DFT results

SOGGA predicts that Co1 Fe1 Se1 in P-3m1, No. 164 has a reflectance (589 nm) of 56.03 %, a real refractive index (589 nm) of 3.002, a k at 589 nm of 3.360, a real refractive index (193 nm) of 1.736 and a k at 193 nm of 1.746.
DFT-r2SCAN predicts that Co1 Ge2 Ni3 in P4mm, No. 99 (+2.4% equibiaxial strain in (001), other strain components zero) has a reflectance (589 nm) of 57.40 %, a real refractive index (589 nm) of 3.250, a k at 589 nm of 3.529, a real refractive index (193 nm) of 1.346 and a k at 193 nm of 1.954.
DFT-PBEsol predicts that Ta2 Zn1 in Fmmm, No. 69 (+2% uniaxial strain parallel to [010]) has a reflectance (589 nm) of 54.52 %, a real refractive index (589 nm) of 3.098, a k at 589 nm of 3.233, a real refractive index (193 nm) of 1.483 and a k at 193 nm of 2.577.
DFT-r2SCAN gives B4 In1 N3 P2 in R3m, No. 160 a reflectance (589 nm) of 21.19 %, a real refractive index (589 nm) of 2.686, a k at 589 nm of 0.217, a real refractive index (193 nm) of 3.216 and a k at 193 nm of 1.492.